First-principles data

SiH2(CH3)2* → SiH2CH3* + CH3* on Pt(111) | harmonic transition-state theory on RPBE//rev-vdW-DF2 (remark: the path may rise further; it probably has a faster way to split; only an estimate, as no saddle converged; a reactant or product has no intact minimum; further bonds break past the saddle) | log10 of the site-normalized backward rate constant in s⁻¹ at unit coverages, 300 °C 1.8
the reaction CH3OH* → CH3O* + H* on Ir(111) precovered with 2.9 CH2CHCH2 per nm², 1.03 nm² cell | harmonic transition-state theory on RPBE//rev-vdW-DF2 | log10 of the site-normalized backward rate constant in s⁻¹ at unit coverages, 300 °C 9.9